Computed values

| crystal | space group | system | functional | remark | electron affinity (EA) [eV] | measured |
|---|---|---|---|---|---|---|
| alpha-cristobalite silicon dioxide(001) surface | - | 10.6 Å slab | N12-SX | - | 3.57 | SiO2 (amorphous): electron affinity 0.9 eV (300 K, approximate) |
| InGa2P2Sb(010) surface | Cm | 4.1 Å slab | SCAN+rVV10 | - | 3.62 | - |
| BiSbSeTe2 | Cm | two-dimensional crystal, 1-layer-thick film | rVV10 | - | 4.65 | - |
| Na2LiCoH6 | - | (110) film, about 7 Å thick | mTASK | - | 1.18 | - |
| Na2TiO3 | - | film with its surfaces parallel to the (001) planes, film thickness ~8 Å | optB86b-vdW | - | 1.92 | - |
| Cd4FeOSe4(100) surface | I-4 | 4.5 Å slab | DFT-r2SCAN | - | 5.18 | - |
| Cd3Se2Te(010) surface | Cc | 3.8 Å slab | DFT-r2SCAN | - | 3.61 | - |
| R-niobium(V) oxide(010) surface | - | 9.6 Å slab | BLYP | - | 3.93 | Nb2O5 (phase not stated): electron affinity 4.25 eV (from conduction band minimum versus vacuum) |
| BaAgSF(100) surface | P4/nmm | 8.4 Å slab | DFT-PBEsol | - | 2.46 | - |
| ordered ZrS1.75Se0.25 | - | two-dimensional crystal | DFT-HSE06 | - | 5.09 | - |
| Ag2CdSiS3Te(010) surface | Cm | 11.8 Å slab | DFT-HSE06 | - | 3.98 | - |
| Sr2PdO3(010) surface | Immm | 8.0 Å slab | DFT-r2SCAN | - | 3.03 | - |
| Cu2GeO3(010) surface | Cc | 15.9 Å slab | vdW-DF2 | doubtful: the cells may differ in a second way, such as a distortion that only some of them made, so their differences needn't come from the stated change | 5.57 | - |
| Pb2RuBiO6(001) surface | P21/c | 4.2 Å slab | DFT-HSE06 | not the ground state | 3.93 | - |
| Sr2CN2F2(11-20) surface | P-3m1 | 10.0 Å slab | DFT-r2SCAN | - | 0.79 | - |
| CaTi2WO8(100) surface | C2/m | 10.5 Å slab | DFT-r2SCAN | - | 4.94 | - |
| W2Mo3Se10 | Cm | sheet, 1 layer | HSE06+D3(BJ) | - | 3.70 | - |
| VNbO4(110) surface | C2/m | 3.7 Å slab | r2SCAN+D3(BJ)-ATM | - | 4.42 | - |
| BaZnCl4 | Pbcn | (001) surface, 3.4 Å film | DFT-HSE06 | - | 2.38 | - |
| Cs2SiH2F4 | C2/m | (010) surface, 8.8 Å film | DFT-PBEsol | - | 1.80 | - |
| RhNbO4(001) surface | P2/c | 5.1 Å slab | DFT-HSE06 | - | 4.74 | - |
| ordered Cd0.8Zn0.2Te(100) surface | I-4 | 10.1 Å slab | r2SCAN+D4 | - | 3.94 | - |
| copper(II) sulfate | P21/m | two-dimensional crystal, 3L | rVV10 | not the ground state | 6.99 | - |
| Cd3Zn2S3Te2(010) surface | Cm | 8.3 Å slab | DFT-r2SCAN | - | 3.74 | - |